First-principles data

1. TiN(111), with a full layer of O in the places of the next N, and H on one O in three versus amorphous HfO2 with 6.7 OH per nm², initial uptake of MoO2Cl2 after the inhibitor (dimethylamino)trimethylsilane (100 Pa; a layer with a one-molecule gap in each cell wherever it stays), precursor at 10 Pa: transition-state theory on rev-vdW-DF2//r2SCAN+rVV10 (no better than guessing on published processes) (remark: this method missed its lab check on sticking probabilities; first steps on ideal surfaces, not a film's selectivity; one patch of a glass that a learned potential made; the limits are for a further step that takes 1 s or no time; this approach missed its lab check on selectivity; uptake on oxidised TiN is rough) lower limit of log10 of the uptake rate on oxidised TiN over that on HfO2 (250 °C) -2.2, upper limit of log10 of the uptake rate on oxidised TiN over that on HfO2 (250 °C) 0.6